DFT results

compound & space group & theory & result \\
\hline
NiAu2GaO4 & P-3m1 & r2SCAN+U & electric field gradient asymmetry η at the nickel nucleus 0.35; principal EFG component Vzz at the Au site -17.9 ×10²¹ V/m²; electric field gradient asymmetry η at the gold nucleus 0.07 \\
VMoPt4 & Pmmm & r²SCAN & electric field gradient asymmetry η at the molybdenum nucleus 0.31 \\
orthorhombic BaSrAuGe3 & Fmmm & r²SCAN & electric field gradient asymmetry η at the strontium nucleus 0.10 \\
orthorhombic WNi5Pt6 & Immm & r²SCAN & electric field gradient asymmetry η at the tungsten nucleus 0.36 \\